Calculated properties

r²SCAN+SOC predicts that In5GaN4Sb2 [Cm] has a density of states within about 0.4 eV of the Fermi level of 0.126 states/eV per atom.
revTPSS predicts that the (100) monoclinic lead metastannate surface [C2/m, #12] (film 18.8 angstroms in thickness) has a share of 589 nm light that the free film absorbs of 0.017 % and a share of 193 nm light that the free film absorbs of 23.69 %.